Calculated properties

Task: estimate the MEAM (force field) result for Fe2Ni [P-3m1] ((10-10) plane strained biaxially by +1.5%).
Answer: strain energy 4.224 meV per atom and ⟨σ∥⟩ (tension positive) 3.844 GPa

Q: What does PBE+D3(BJ) give for SbSI [Pnma] ((001) plane strained biaxially by +1%)?
A: The strain energy is 0.814 meV per atom and the ⟨σ∥⟩ (tension positive) is 0.471 GPa.

Task: estimate the PBE result for rosiaite-type PbSb2O6 (ε_biax = +1.5% in the (11-20) plane, all other strains zero).
Answer: strain energy 3.862 meV per atom and ⟨σ∥⟩ (tension positive) 2.861 GPa

Q: What does MACE-MPA-0+D3(BJ) (machine-learned potential) give for GaAlSeS [P3m1] (-1.2% biaxial strain in the (0001) plane)?
A: The strain energy is 2.787 meV per atom and the ⟨σ∥⟩ (tension positive) is -1.651 GPa.